formula; symmetry; system; functional; result
BeCdGeS3O; P1, #1; ε_biax = -1% in the (010) plane; r2SCAN; computed smallest direct gap 2.451 eV
Y2SiSe; R-3m, #166; -; optB88-vdW; volume 24.7 Å³ per atom